Calculated properties

rock-salt ScSe (Fm-3m), (001) surface, 5.4 Å film / PBEsol / surface energy 0.38 J/m2
alpha-LiH2N, substitutional carbon on the nitrogen site (CN), 12.5% C doping / r2SCAN / lattice constant a 4.960 Å / lattice constant c 10.26 Å / mean distance from the doped site to its 2 nearest neighbours 1.108 Å / change in volume per atom 2.375 %
PbTe, freestanding sheet / PBEsol / lattice constant a 4.553 Å / mean distance to the nearest neighbour 2.991 Å / height between the outermost atoms 3.359 Å / mean distance from Te to its 5 nearest neighbours 3.190 Å
ordered Hf0.75Ti0.25N (R-3m, #166) / PBE / lattice constant a 3.171 Å / lattice constant c 30.84 Å